Calculated properties

With DFT-HSE06, we obtain for a S-on-O substitution (SO) in cubic In2O3 (+1 charge state, S = 1/2, symmetry close to C1) (remark: this charge is never the stable one) a sum of In atomic spin populations of 0.01 electrons, a sum of O atomic spin populations of 0.56 electrons and a sum of S atomic spin populations of 0.42 electrons.